First-principles data

According to r2SCAN+rVV10 with HSE06 band edges, Ima2 Ba2In2O5(100) on I-42d CdGeAs2(101) has a VBM of the film relative to the substrate of -0.709 eV and a CBM of the film relative to the substrate of 1.02 eV.

At the r2SCAN+rVV10 with HSE06 band edges level, a cubic CdS(110)/tetragonal AlGaAs2(100) [zincblende (110)] heterostructure shows a VBM of the film relative to the substrate of -1.33 eV and a CBM of the film relative to the substrate of -0.970 eV.